LAK on r2SCAN geometries run on amorphous InGaZnO4 with a low mass density of 4.75 g cm⁻³, Ga atom (neighbours O at 1.81, 1.82 and 1.83 Å; nearest metal In at 3.14 Å; 1.89 Å from the defect) at an O vacancy (charge +1; the missing O was bonded to 2 In and 1 Ga; nearest metals Ga at 1.9 Å, In at 2.0 Å, In at 2.5 Å, Ga at 3.3 Å and In at 3.7 Å) (remark: not checked against measurements; a learned potential made the glass; the isotropic part lacks core polarization; this form is never the stable one in HSE06) finished: isotropic ⁶⁹Ga hyperfine coupling = 470 MHz, principal ⁶⁹Ga hyperfine value (smallest in size) = 426 MHz, principal ⁶⁹Ga hyperfine value (middle in size) = 427 MHz, principal ⁶⁹Ga hyperfine value (largest in size) = 555 MHz
B3LYP-D4/C-PCM run on first transition state in the aqueous cleavage of the Ti-O bond of Ti(OH)3-OSi(OH)3 (a cluster model of a silicate of Ti) by F⁻, 3 further explicit waters, etchant at 1 mol/L, a path on which the metal first binds the new group; at this point: Ti-F forms finished: Ti-O distance (bond to the leaving group) = 1.840 Å, magnitude of the imaginary frequency = 120 cm-1, Ti-F distance (forming bond) = 2.720 Å, angle between the forming bond and the bond to the leaving group = 80 degrees
ωB97M-V//r2SCAN+rVV10 run on β-Si3N4(0001) surface with 6.0 NH2 and 6.0 NH groups per nm², etch step (*N)2(*NH)SiF + HF(g) → (*N)(*NH)SiF2 + *NH (HF breaking the Si-N back bond (to *N), with a neighbouring group of the surface as the proton's relay), 1.50 nm² surface cell (remark: r2SCAN+rVV10 missed its lab check on barriers) finished: activation barrier (from the adsorbed state) = 2.27 eV, transition-state energy (relative to the separated reactants) = 1.61 eV, reverse barrier = 1.52 eV
rev-vdW-DF2 run on gaseous Zr(C17H29)(C7H7) (C17H29 has SMILES CC(C)c1c[c-](C(C)C)c(C(C)C)c1C(C)C, C7H7 has SMILES C1=CC=C[CH-]C=C1), from the crystal with space group P21/c, 4 formula units per primitive cell finished: dipole moment = 2.92 D, mean Zr-C bond length = 2.425 Å
rev-vdW-DF2 run on HCOOH(a) → HCO(a) + OH(a) on Rh(111) precovered with 9.9 × 10¹⁴ CO/cm², surface cell area 1.01 nm² (remark: this method missed its lab check on clean surfaces' barriers; the barrier may be too high, as the path starts above the reactants' lowest state) finished: activation barrier from the adsorbed reactant = 1.48 eV, reverse activation barrier from the separately adsorbed products = 0.66 eV, energy of the transition state relative to the gas-phase reactant = 0.59 eV
ωB97M-V//r2SCAN+rVV10 run on H2S adsorption complex on an isolated two-dimensional WS2 single layer, adsorbed as the whole molecule, 0.72 per square nanometre (remark: not checked against measurements) finished: adsorption energy (negative if bound) = -0.19 eV
r2SCAN + SOC + Boltzmann transport with a constant mean free path run on stannite Cu2ZnGeTe4, at the r2SCAN equilibrium geometry (remark: not checked against measurements; without dispersion, so weakly bound layers or chains may lie too far apart; its Fermi surface is small, so slight doping could change this greatly; it has a gap, or nearly one, in some functional, so may be no metal) finished: transverse orbital magnetoresistance Δρ/ρ (averaged over three axes, with field times mean free path at 100 T nm) = 3.1 %, transverse orbital magnetoresistance Δρ/ρ (averaged over three axes, with field times mean free path at 1000 T nm) = 180 %, longitudinal orbital magnetoresistance Δρ/ρ (averaged over three axes, with field times mean free path at 100 T nm) = 0.21 %, longitudinal orbital magnetoresistance Δρ/ρ (averaged over three axes, with field times mean free path at 1000 T nm) = 1.8 %
LAK on r2SCAN geometries run on amorphous In-Ga-Zn oxide (In:Ga:Zn = 1:3:6), O atom (bonded to 1 Ga and 3 Zn; 3.24 Å from the defect) at interstitial H (charge -1; as a hydroxyl; nearest metals Zn at 2.4 Å, Zn at 2.5 Å, Zn at 2.6 Å, Ga at 2.6 Å and Zn at 3.0 Å) (remark: such values missed their lab check; a learned potential made the glass; metals trap two of the electrons, and in HSE06 such forms are almost never as stable as charge +1; includes a lasting rearrangement of the glass; the sign means little, as η is near 1) finished: quadrupole coupling C_Q of ¹⁷O = 2.07 MHz
r2SCAN + Boltzmann transport with electron-phonon scattering run on L10 PdHg (remark: this method missed its lab check on Hall coefficients for a constant mean free path) finished: ordinary weak-field Hall coefficient at 295 K (negative if electron-like) (field along a) = -0.757 ×10⁻¹⁰ m³/C, ordinary weak-field Hall coefficient at 295 K (negative if electron-like) (field along c) = 0.488 ×10⁻¹⁰ m³/C, ordinary weak-field Hall coefficient at 295 K (negative if electron-like) (averaged over directions) = -0.342 ×10⁻¹⁰ m³/C, phonon-limited Hall mobility at 295 K (from the means over directions) = 8.1 cm²/(V s)
optB88-vdW//PBE0-D3(BJ) run on gas-phase reaction MoOBr3 → MoOBr2 + Br (remark: not checked against measurements) finished: reaction enthalpy at 298 K = 297.6 kJ/mol
harmonic transition-state theory on RPBE//rev-vdW-DF2 run on the reaction CNH* → NH* + C* on Si-terminated NbSi2(10-12) (remark: the surface itself rearranges) finished: log10 of the backward rate constant in s⁻¹ (300 °C, per site at unit coverages) = -1.4
harmonic transition-state theory on RPBE//rev-vdW-DF2 run on dissociation of adsorbed CH3NH into adsorbed CH2NH and H on Mo(111) finished: log10 of the forward rate constant in s⁻¹ (200 °C) = 5.6, log10 of the forward rate constant in s⁻¹ (300 °C) = 6.8, log10 of the forward rate constant in s⁻¹ (400 °C) = 7.7, log10 of the backward rate constant in s⁻¹ (300 °C, per site at unit coverages) = 5.4